First-principles data

We ran r²SCAN on Ag2Au5Al3 (C2/c) and found that its theoretical band gap with SOC is 0.00 eV.

When La5Ni2Te (I4/mcm) is calculated with r²SCAN, the theoretical band gap with SOC is 0.00 eV.

When YScCTe (P-3m1, No. 164) is calculated with HSE, the theoretical band gap with SOC is 0.00 eV.

When Bi2ZnF11 (Ibam, No. 72) is calculated with HSE, the theoretical band gap with SOC is 0.00 eV.